Compound & measured & Theory & Computed energy gap [eV] \\
\hline
osarsite (OsAsS) & optical gap 1.3 eV (298 K, approximate, diffuse reflectance) & r2SCAN meta-GGA & 1.27 \\